Simulation summary

According to GFN1-xTB (tight binding), orthorhombic AlGa3P3Sb (space group Pmm2) has a compression modulus of 67 GPa.